pyrite-type GeN2 (100) [Pa-3] by HSE06, as a correction to r²SCAN+rVV10 → ionisation energy (IE) of the most stable crystal face calculated with HSE06 6.12 eV, E_vac − EC (HSE06) 2.19 eV
beta-PbTeO3 (100) by HSE06, as a correction to r²SCAN+rVV10 → ionisation energy (IE) of the most stable crystal face calculated with HSE06 6.15 eV, E_vac − EC (HSE06) 2.39 eV
SrAs2O4 (100) [C2/m] by HSE06, as a correction to r²SCAN+rVV10 → ionisation energy (IE) of the most stable crystal face calculated with HSE06 6.52 eV, E_vac − EC (HSE06) 1.68 eV